Task: estimate the PBEsol result for Bi at the As position (BiAs) in Nb2CAs MAX phase (space group P6_3/mmc) (1 in 8).
Answer: density of states within about 0.4 eV of the Fermi energy 0.374 states/eV per atom

Task: estimate the r²SCAN result for C54 titanium digermanide.
Answer: density of states within about 0.4 eV of the Fermi energy 0.329 states/eV per atom

Q: What does PBE give for B2 FeCo (space group Pm-3m) (remark: doubtful)?
A: The density of states within about 0.4 eV of the Fermi energy is 0.687 states/eV per atom and the spin polarization around the Fermi energy is -56.70 %.

Task: estimate the MS2 result for W2NbCN2 (space group P-6m2) (remark: doubtful).
Answer: density of states within about 0.4 eV of the Fermi energy 0.265 states/eV per atom

Q: What does LDA give for a neutral N vacancy (VN) (site 3 of 3) in Ti2CN (space group Amm2) (24-atom cell)?
A: The density of states within about 0.4 eV of the Fermi energy is 0.309 states/eV per atom.

Task: estimate the optB88-vdW result for neutral antisite Zn on the As sublattice (ZnAs) (next to 1 Sn and 3 Zn) in zinc tin arsenide (ZnSnAs2) (space group R3m) (28-atom cell).
Answer: density of states within about 0.4 eV of the Fermi energy 0.212 states/eV per atom

Task: estimate the r²SCAN result for Hf4Se4Te3S (space group P3m1).
Answer: density of states within about 0.4 eV of the Fermi energy 0.127 states/eV per atom

Task: estimate the PBE result for a neutral Al-on-Ni antisite (14-fold site) in IrCo2Ni3Al6 (space group I4/mmm) (24-atom cell).
Answer: density of states within about 0.4 eV of the Fermi energy 0.501 states/eV per atom and spin polarization around the Fermi energy -8.62 %

Q: What does PW91 give for Ag at the Ir position (AgIr) in Rh2Ir (space group P-3m1) (under -1.6% of biaxial strain in the (0001) plane ({111} on the underlying cubic axes), 25% Ag)?
A: The density of states within about 0.4 eV of the Fermi energy is 1.349 states/eV per atom.

Q: What does MS2 give for Li2Ca (space group I4_1/amd)?
A: The density of states within about 0.4 eV of the Fermi energy is 0.689 states/eV per atom.

Task: estimate the PBEsol result for Ta at the Ti position (TaTi) in Mo7Ti (space group Cmmm) (1 in 4).
Answer: density of states within about 0.4 eV of the Fermi energy 0.535 states/eV per atom

Task: estimate the PBE result for neutral antisite Cd on the Au sublattice (CdAu) in CdAuLi2 (space group Fm-3m) (32-atom cell).
Answer: density of states within about 0.4 eV of the Fermi energy 0.291 states/eV per atom